DFT results

Calculations on MnOBr [Pmmn, No. 59] with r²SCAN+rVV10 yield a crystal density of 4.73 g/cc, an energy relative to the most stable decomposition products of 76 meV/atom, an E_coh of 4.17 eV atom⁻¹ and a density of states at the Fermi level of 0.32 per eV per atom.

Calculations on YCuSe2 [C2/m, No. 12] with r2SCAN yield a crystal density of 5.56 g/cc, an energy relative to the most stable decomposition products of 3 meV/atom and an E_coh of 4.70 eV atom⁻¹. Experiment gives YCuSe2 (trigonal, P-3) a density of 5.57 g/cm³ (X-ray).